We ran LDA on cubic LiTiRhSn (space group F-43m) and found that its frequency of the lowest Γ-point optical mode (negative values denote imaginary frequencies) is 193.4 cm-1.

When tetragonal Sn2Ge2SSe3 (space group I4/mmm) is calculated with MACE-MPA-0 (machine-learned potential), the frequency of the lowest Γ-point optical mode (negative values denote imaginary frequencies) is -112.5 cm-1.

We ran SOGGA on tetragonal Sr2CaPBi (space group P4/mmm) and found that its frequency of the lowest Γ-point optical mode (negative values denote imaginary frequencies) is -26.42 cm-1.

When ScNi3B2 (space group P6/mmm) is calculated with vdW-DF2, the frequency of the lowest Γ-point optical mode (negative values denote imaginary frequencies) is 116.3 cm-1.

When tetragonal Sc4CPb2 (space group I4/mmm) is calculated with HSE06, the frequency of the lowest Γ-point optical mode (negative values denote imaginary frequencies) is 72.96 cm-1.

We ran MACE-MPA-0 (machine-learned potential) on monoclinic ordered In0.5Al0.5O (space group Cm) and found that its frequency of the lowest Γ-point optical mode (negative values denote imaginary frequencies) is 56.99 cm-1.

When orthorhombic Y2ScInN4 (space group Cmmm) is calculated with r2SCAN, the frequency of the lowest Γ-point optical mode (negative values denote imaginary frequencies) is 96.62 cm-1.

When C14H12N2O4 (space group P-1) is calculated with rVV10, the frequency of the lowest Γ-point optical mode (negative values denote imaginary frequencies) is 46.20 cm-1.

We ran PET-OMAD-S+D3(BJ) (machine-learned potential) on monoclinic Be2HgSe3 (space group Cc) and found that its frequency of the lowest Γ-point optical mode (negative values denote imaginary frequencies) is 39.90 cm-1.

We ran PBEsol on cubic Mo4CoRh (space group F-43m) and found that its frequency of the lowest Γ-point optical mode (negative values denote imaginary frequencies) is 72.25 cm-1.

When rhombohedral USn (space group R-3m) is calculated with MACE-MPA-0 (machine-learned potential), the frequency of the lowest Γ-point optical mode (negative values denote imaginary frequencies) is 71.92 cm-1.

We ran PET-OMat-S (machine-learned potential) on cubic Mo4Co4SiGe3 (space group P-43m) and found that its frequency of the lowest Γ-point optical mode (negative values denote imaginary frequencies) is 125.3 cm-1.

When CH6F6N3As (space group R-3m) is calculated with PET-OMat-S+D3(BJ) (machine-learned potential), the frequency of the lowest Γ-point optical mode (negative values denote imaginary frequencies) is 61.17 cm-1.

When hexagonal ordered InTe0.5Se0.5 (space group P63mc) is calculated with HSE06+D3, the frequency of the lowest Γ-point optical mode (negative values denote imaginary frequencies) is 15.09 cm-1.

When tetragonal Sc3Au2Ga (space group P4/mmm) is calculated with r2SCAN, the frequency of the lowest Γ-point optical mode (negative values denote imaginary frequencies) is 47.86 cm-1.

We ran r2SCAN on trigonal ordered In0.5Ga0.5As (space group P3m1) and found that its frequency of the lowest Γ-point optical mode (negative values denote imaginary frequencies) is 46.03 cm-1.